Compound & Space group & Functional & Result & expt. \\
\hline
La₂MnNbO₆ & P2₁/c & r2SCAN+U & calculated density 6.49 g/cm^3; energy relative to the most stable decomposition products 61 meV/atom & - \\
HgO (mercuric oxide) & Cmcm & r2SCAN+rVV10 & calculated density 10.82 g/cm^3; energy relative to the most stable decomposition products 50 meV/atom; energy of cohesion 2.19 eV/atom & HgO (Pnma): density 11.03 g/cm³ (powder, 300.5 K, yellow form), cohesive energy 401.32 kJ/mol (enthalpy of atomisation at 298.15 K) \\
AgO (silver(II) oxide) & P6₃/mmc & DFT (PBE) & calculated density 7.95 g/cm^3; energy relative to the most stable decomposition products 217 meV/atom; energy of cohesion 2.71 eV/atom; electronic density of states at the Fermi level N(EF) 0.81 per eV per atom & AgO (P21/c): density 7.5 g/cm³ (298 K) \\
Fe₂NBr₃ & C2/m & r2SCAN+U+rVV10 & calculated density 3.97 g/cm^3 & - \\
CaCuO(BO₃) & Pmma & r2SCAN meta-GGA & calculated density 3.70 g/cm^3; energy relative to the most stable decomposition products 209 meV/atom; energy of cohesion 5.37 eV/atom; electronic density of states at the Fermi level N(EF) 0.25 per eV per atom & - \\
Li₅AgO₃ & R3̄m & DFT (PBE) & calculated density 3.49 g/cm^3; energy relative to the most stable decomposition products 175 meV/atom; energy of cohesion 3.61 eV/atom; electronic density of states at the Fermi level N(EF) 0.15 per eV per atom & - \\
YOBr (yttrium oxybromide) & P4/nmm & r2SCAN+D4 & calculated density 5.00 g/cm^3; energy relative to the most stable decomposition products -98 meV/atom & - \\
Bi2AuO4Br & I4/mcm & r2SCAN+rVV10 & calculated density 9.18 g/cm^3; energy of cohesion 3.67 eV/atom & - \\